crystal & system & functional & remark & electron-impact ionization rate constant (Maxwellian EEDF, T$_{e}$ = 2 eV) [m³/s] & electron-impact ionization rate constant (Maxwellian EEDF, T$_{e}$ = 3 eV) [m³/s] & electron-impact ionization rate constant (Maxwellian EEDF, T$_{e}$ = 5 eV) [m³/s] & electron-impact ionization rate constant (Maxwellian EEDF, T$_{e}$ = 10 eV) [m³/s] \\
\hline
gaseous Cu(acac)(thf) & name: (acetylacetonato)(tetrahydrofuran)copper & binary-encounter-Bethe (BEB) theory on Hartree-Fock orbitals with an ωB97M-V threshold & not checked against measurements; its ionization threshold is unsure & 8.2e-16 & 5.2e-15 & 3.1e-14 & 1.7e-13 \\
gaseous MgH(tBu) & name: (tert-butyl)hydridomagnesium & binary-encounter-Bethe (BEB) theory on G0W0 levels//ωB97X-D3(BJ) & not checked against measurements & 7.1e-16 & 4.8e-15 & 2.7e-14 & 1.3e-13 \\
gaseous Zn(NHMe)2 & name: bis(methylamido)zinc & binary-encounter-Bethe (BEB) theory on G0W0 levels//ωB97X-D3(BJ) & not checked against measurements & 6.1e-16 & 3.9e-15 & 2.1e-14 & 1e-13 \\
gaseous Si(NHtBu)2 & name: bis(tert-butylamido)silicon & binary-encounter-Bethe (BEB) theory on G0W0 levels//ωB97X-D3(BJ) & not checked against measurements & 1.1e-15 & 7.8e-15 & 4.7e-14 & 2.3e-13 \\
gaseous Ru(allyl)2(cod) & name: bis(allyl)(1,5-cyclooctadiene)ruthenium & binary-encounter-Bethe (BEB) theory on G0W0 levels//ωB97X-D3(BJ) & not checked against measurements & 2.5e-15 & 1.5e-14 & 8.1e-14 & 3.7e-13 \\
gaseous TaF(NH2) & name: amidofluorotantalum & binary-encounter-Bethe (BEB) theory on G0W0 levels//ωB97X-D3(BJ) & not checked against measurements; a ground state's spin is unsure & 1.2e-15 & 5.8e-15 & 2.4e-14 & 9e-14 \\
gaseous VCl3(OSiMe3) & name: trichloro(trimethylsiloxo)vanadium & binary-encounter-Bethe (BEB) theory on G0W0 levels//ωB97X-D3(BJ) & not checked against measurements & 4.6e-16 & 4.6e-15 & 3.4e-14 & 1.9e-13 \\
gaseous OsS & name: osmium monosulfide & binary-encounter-Bethe (BEB) theory on G0W0 levels//ωB97X-D3(BJ) & not checked against measurements & 7.8e-16 & 4.9e-15 & 2.4e-14 & 1e-13 \\
gaseous [ZnF2]2 & name: zinc difluoride dimer & binary-encounter-Bethe (BEB) theory on G0W0 levels//ωB97X-D3(BJ) & not checked against measurements & 3.4e-17 & 5.2e-16 & 5.5e-15 & 4.2e-14 \\
gaseous Zn(SMe)2 & name: bis(methanethiolato)zinc & binary-encounter-Bethe (BEB) theory on G0W0 levels//ωB97X-D3(BJ) & not checked against measurements & 7.7e-16 & 5.3e-15 & 3e-14 & 1.4e-13 \\
gaseous NMe2Pr & name: N,N-dimethylpropylamine & binary-encounter-Bethe (BEB) theory on G0W0 levels//ωB97X-D3(BJ) & not checked against measurements & 4.1e-16 & 3.2e-15 & 2.2e-14 & 1.2e-13 \\
gaseous TaF2 & name: tantalum difluoride & binary-encounter-Bethe (BEB) theory on G0W0 levels//ωB97X-D3(BJ) & not checked against measurements; a ground state's spin is unsure & 4.9e-16 & 2.8e-15 & 1.4e-14 & 5.8e-14 \\
gaseous SiH2Cl2 & name: dichlorosilane (DCS) & binary-encounter-Bethe (BEB) theory on G0W0 levels//ωB97X-D3(BJ) & not checked against measurements & 1.5e-16 & 1.6e-15 & 1.3e-14 & 7.2e-14 \\
gaseous SbF3 & name: antimony trifluoride & binary-encounter-Bethe (BEB) theory on G0W0 levels//ωB97X-D3(BJ) & not checked against measurements & 3.4e-17 & 4.7e-16 & 4.7e-15 & 3.4e-14 \\
gaseous SiH3(NHMe) & name: (methylamino)silane & binary-encounter-Bethe (BEB) theory on G0W0 levels//ωB97X-D3(BJ) & not checked against measurements & 2.4e-16 & 2e-15 & 1.3e-14 & 7.1e-14 \\
gaseous Mo(CO) & name: carbonylmolybdenum & binary-encounter-Bethe (BEB) theory on G0W0 levels//ωB97X-D3(BJ) & not checked against measurements & 1.6e-15 & 7.3e-15 & 2.9e-14 & 1e-13 \\
gaseous Mo(vtms)(CO)5 & name: pentacarbonyl(vinyltrimethylsilane)molybdenum & binary-encounter-Bethe (BEB) theory on G0W0 levels//ωB97X-D3(BJ) & not checked against measurements & 1.5e-15 & 9.4e-15 & 5.4e-14 & 2.7e-13 \\
gaseous SeF6 & name: selenium hexafluoride & binary-encounter-Bethe (BEB) theory on G0W0 levels//ωB97X-D3(BJ) & not checked against measurements & 1.1e-17 & 2.5e-16 & 3.6e-15 & 3.4e-14 \\
gaseous Co(SiCl3)(CO) & name: carbonyl(trichlorosilyl)cobalt & binary-encounter-Bethe (BEB) theory on G0W0 levels//ωB97X-D3(BJ) & not checked against measurements & 6e-16 & 4.8e-15 & 3e-14 & 1.5e-13 \\
gaseous AlMe(OAc) & name: (acetato)(methyl)aluminium & binary-encounter-Bethe (BEB) theory on G0W0 levels//ωB97X-D3(BJ) & not checked against measurements & 6.4e-16 & 3.7e-15 & 2e-14 & 9.8e-14 \\
gaseous GeH(NMe2)2 & name: bis(dimethylamido)hydridogermanium & binary-encounter-Bethe (BEB) theory on G0W0 levels//ωB97X-D3(BJ) & not checked against measurements & 1.1e-15 & 6.5e-15 & 3.5e-14 & 1.6e-13 \\
gaseous Cr(CO)5(CNMe) & name: pentacarbonyl(methyl isocyanide)chromium & binary-encounter-Bethe (BEB) theory on Hartree-Fock orbitals with an ωB97M-V threshold & not checked against measurements; its ionization threshold is unsure & 8e-16 & 4.4e-15 & 2.4e-14 & 1.3e-13 \\
gaseous BF(NH2)2 & name: diaminofluoroborane & binary-encounter-Bethe (BEB) theory on G0W0 levels//ωB97X-D3(BJ) & not checked against measurements & 1.4e-16 & 1.2e-15 & 8.4e-15 & 4.8e-14 \\
gaseous Fe(CO) & name: carbonyliron & binary-encounter-Bethe (BEB) theory on G0W0 levels//ωB97X-D3(BJ) & not checked against measurements; a ground state's spin is unsure & 1e-15 & 4.6e-15 & 1.8e-14 & 6.6e-14 \\
gaseous Hf(OMe)4(OMe2) & name: (dimethyl ether)tetramethoxohafnium & binary-encounter-Bethe (BEB) theory on G0W0 levels//ωB97X-D3(BJ) & not checked against measurements & 7.6e-16 & 6.2e-15 & 4.1e-14 & 2.2e-13 \\
gaseous Cu(allyl)2 & name: bis(allyl)copper & binary-encounter-Bethe (BEB) theory on G0W0 levels//ωB97X-D3(BJ) & not checked against measurements & 1.3e-15 & 6.6e-15 & 3.3e-14 & 1.5e-13 \\
gaseous Ti(MeCp)I3 & name: triiodo(methylcyclopentadienyl)titanium & binary-encounter-Bethe (BEB) theory on G0W0 levels//ωB97X-D3(BJ) & not checked against measurements & 2.1e-15 & 1.3e-14 & 7.1e-14 & 3e-13 \\
gaseous SnH3(NEt2) & name: (diethylamido)trihydridotin & binary-encounter-Bethe (BEB) theory on G0W0 levels//ωB97X-D3(BJ) & not checked against measurements & 6e-16 & 4.5e-15 & 2.8e-14 & 1.4e-13 \\
gaseous SiCpCl3 & name: trichloro(cyclopentadienyl)silane & binary-encounter-Bethe (BEB) theory on G0W0 levels//ωB97X-D3(BJ) & not checked against measurements & 5.7e-16 & 4.8e-15 & 3.2e-14 & 1.7e-13 \\
gaseous Al(O2CH)3 & name: tris(formato)aluminium & binary-encounter-Bethe (BEB) theory on G0W0 levels//ωB97X-D3(BJ) & not checked against measurements & 1.4e-16 & 1.6e-15 & 1.4e-14 & 8.9e-14 \\
gaseous GeOF & name: fluorooxogermanium & binary-encounter-Bethe (BEB) theory on G0W0 levels//ωB97X-D3(BJ) & not checked against measurements & 7e-17 & 7.4e-16 & 5.8e-15 & 3.4e-14 \\
gaseous SbCl2(OSiMe3) & name: dichloro(trimethylsiloxo)antimony & binary-encounter-Bethe (BEB) theory on G0W0 levels//ωB97X-D3(BJ) & not checked against measurements & 5e-16 & 4.7e-15 & 3.4e-14 & 1.8e-13 \\